Simulation summary

HISS gives La on Al's site next to a vacancy of O in α-Al2O3 in R-3c (net spin 1 μB at charge +1 and 0 μB at charge 0) (remark: such values missed their lab check) a classical (Franck-Condon) emission energy for radiative electron capture at charge +1 of 2.54 eV, a vertical optical ionization energy, electron to the conduction band, initial charge state 0 of 5.52 eV, a classical (Franck-Condon) emission energy for radiative hole capture at charge 0 of 3.93 eV and an E_abs for hole photoemission to the valence band from q = +1 (vertical) of 6.90 eV.

r2SCAN predicts that Co_Si in 3C-SiC in No. 216 (net spin 1 μB at charge 0 and 2 μB at charge -1, in a metastable form at charge -1) (remark: such energies were too low in their lab check) has a classical (Franck-Condon) emission energy for radiative electron capture at charge 0 of 0.07 eV, a vertical optical ionization energy, electron to the conduction band, initial charge state -1 of 0.69 eV, a classical (Franck-Condon) emission energy for radiative hole capture at charge -1 of 1.03 eV and an E_abs for hole photoemission to the valence band from q = 0 (vertical) of 1.66 eV.

HSE06 predicts that the (Cu_i + La_Hf) complex in monoclinic HfO2 (net spin 0 μB at charge 0 and 1 μB at charge -1, in a metastable form at charge 0) (remark: one charge is never the lowest (negative U); the host also self-traps holes; such energies were too low in their lab check) has a classical (Franck-Condon) emission energy for radiative hole capture at charge -1 of 3.90 eV.